Calculated properties

A15 W3Si | r2SCAN meta-GGA | lattice constant a 4.913 Å [experiment: a = 4.91 Å (A15)]